According to DFT (r2SCAN), the (001) facet of germanium oxide (space group Pnma) (12.2 Å film) has an electron affinity (EA) of 6.44 eV.

At the r²SCAN+SOC level, a neutral tellurium vacancy (VTe) (site 1 of 2) in Y8SbAs3Te4 (space group R-3m) (32-atom cell, from the pure elements) (remark: doubtful: it includes the strain energy of another functional's geometry) shows a formation enthalpy of 3.84 eV.

At the mBEEF level, the (100) surface of CaZn2GaSi (space group I-4m2) (4.0 Å film) shows an E_vac − E_F of 4.32 eV.

At the DFT (r2SCAN) level, neutral antisite rhodium on the aluminum sublattice (RhAl) in Al3RhNb2 (space group P63/mmc) (36-atom cell) shows a mean outward displacement of first-shell atoms from the defect site of -0.009 Å and a maximum host-atom displacement of 0.073 Å.

According to DFT (r2SCAN), the (110) facet of CsClF (space group I4/mmm) (12.0 Å film) has an electron affinity (EA) of 2.89 eV.

According to hybrid DFT (HSE06), a germanium-for-bismuth substitution (GeBi) in orthorhombic bismuth metasilicate (space group Cmc21) (1 in 8) has a cell length a of 15.32 Å, a b-axis lattice constant of 5.509 Å, a c of 5.368 Å, a doped-site bond distance d_avg, averaged over the 6 nearest neighbours of 2.234 Å and a change in average atomic volume of 0.580 %.

At the DFT (r2SCAN) level, the (010) surface of Al2O3 (space group P21/c) (18.0 Å film) shows an electron affinity (EA) of 3.74 eV. In experiments on Al2O3 (phase not stated), the electron affinity is 1.92 eV.

According to hybrid DFT (HSE06), a nitrogen-for-carbon substitution (NC) in In2Ni6C (space group P4/mmm) (1 in 4) has an electronic DOS in a window of about ±0.4 eV centered on the Fermi energy of 0.433 states/eV per atom.

At the DFT-PBEsol level, niobium hemicarbide (space group P-3m1) shows a B_0 of 234 GPa.

According to HISS, neutral antisite magnesium on the gold sublattice (MgAu) (site 1 of 4) in Au9MnMg2 (space group P4/mmm) (24-atom cell) (remark: doubtful) has an electronic DOS in a window of about ±0.4 eV centered on the Fermi energy of 0.216 states/eV per atom.

At the DFT-PBEsol level, a lutetium-for-barium substitution (LuBa) in barium indium tantalate (space group Fm-3m) (1 in 8) shows a calculated maximum gap around the Fermi energy of 3.522 eV and a calculated HOMO-LUMO energy gap ΔE_HL of 0.000 eV.

According to DFT (r2SCAN), neutral antisite lanthanum on the barium sublattice (LaBa) in La2BaSe3 (space group P-3m1) (24-atom cell) has an electronic DOS in a window of about ±0.4 eV centered on the Fermi energy of 0.542 states/eV per atom.

At the PET-OMAD-S (machine-learned potential) level, Cu3Sc3SiGe2 (space group P-62m) (remark: without LO-TO splitting) shows a highest optical phonon frequency at Γ of 297 cm⁻¹.

At the hybrid DFT (HSE06) level, a (010) film of Ti4Fe2As3 (about 11 Å thick ({10-10} on the underlying hexagonal axes), with Nb for the outermost Ti) shows an E_vac − E_F of 4.00 eV.

According to r²SCAN+D3(BJ), the (11-20) surface of Zr4AsN2S (space group P-6m2) (5.1 Å film) has an E_surf of 1.97 J/m^2.

According to r²SCAN+SOC, a neutral Ta vacancy in a sheet of Zr2TaSe6 (36-atom cell, from the pure elements) (remark: doubtful: it includes the strain energy of another functional's geometry) has a formation enthalpy of 3.58 eV.